Calculated properties

Within r2SCAN+U, the (010) surface of Co₂(TeO₃)F₂ (Pnma) (top layer half a plane of TeO, then O) is found to have a displacement of surface tellurium atoms away from the middle of the slab of -0.21 Å and a displacement of surface oxygen atoms away from the middle of the slab of -0.14 Å. Within DFT (r2SCAN), the (001) surface of CaNi2P2 (I4/mmm) (ending in half a plane of Ca over P) is found to have a displacement of surface calcium atoms away from the middle of the slab of -0.11 Å. The (001) surface of Fe₃B₄ (Immm) (top layer Fe, then B) was studied in DFT (r2SCAN), where its displacement of surface iron atoms away from the middle of the slab equals -0.05 Å. Within DFT (r2SCAN), the (210) surface of antiperovskite Ca₃BiN (top layer half a plane of CaBi, then Ca₂N) is found to have a displacement of surface calcium atoms away from the middle of the slab of -0.25 Å and a displacement of surface bismuth atoms away from the middle of the slab of -0.10 Å. Within DFT (r2SCAN), the (001) surface of La₂O₂(O₂) (C2/m) (top layer O, then La) is found to have a displacement of surface oxygen atoms away from the middle of the slab of -0.09 Å. The (001) surface of Cs3La(N3)6 (P-1) (ending in N over N and CsN) was studied in DFT (r2SCAN), where its displacement of surface nitrogen atoms away from the middle of the slab equals -0.26 Å. The (010) surface of strontium metaphosphate (SrP₂O₆) (P2₁/c) (top layer O, then PO, O, O and P) was studied in DFT (r2SCAN), where its displacement of surface oxygen atoms away from the middle of the slab equals -0.16 Å. The (100) surface of NaAg₂ (Fd3̄m) (top layer half a plane of Ag, then Na) was studied in DFT (r2SCAN), where its displacement of surface silver atoms away from the middle of the slab equals -0.11 Å. The (001) surface of AgSiTeO₆ (C2/c) (top layer half a plane of Ag, then 3 O) was studied in DFT (r2SCAN), where its displacement of surface silver atoms away from the middle of the slab equals -0.28 Å. The (100) surface of orthorhombic germanium disulfide (Fdd2) (top layer half a plane of Ge, then S) was studied in r2SCAN+rVV10, where its displacement of surface germanium atoms away from the middle of the slab equals -1.07 Å. Within DFT (r2SCAN), the (001) surface of Ti5O9 (P-1) (ending in O over Ti2O and O) is found to have a displacement of surface oxygen atoms away from the middle of the slab of -0.20 Å. Within DFT (r2SCAN), the (001) surface of vanadium diarsenide (VAs₂) (C2/m) (top layer As, then V) is found to have a displacement of surface arsenic atoms away from the middle of the slab of -0.37 Å. The (101̄1) surface of Ta₁₀Ga₆C (P3̄1m) (top layer Ta, then TaGa) was studied in DFT (r2SCAN), where its displacement of surface tantalum atoms away from the middle of the slab equals -0.45 Å. The (0001) surface of silver antimony telluride (AgSbTe₂) (R3̄m) (top layer half a plane of Ag, then Te) was studied in r2SCAN+rVV10, where its displacement of surface silver atoms away from the middle of the slab equals -1.22 Å. The (010) surface of Ba₇TeSe₅ (Cmcm) (top layer Te, then 2 Se and 2 Ba) was studied in r2SCAN+rVV10, where its displacement of surface tellurium atoms away from the middle of the slab equals -1.49 Å. The (001) surface of chalcopyrite MgSnP₂ (top layer half a plane of P, then MgSn) was studied in DFT (r2SCAN), where its displacement of surface phosphorus atoms away from the middle of the slab equals 0.04 Å.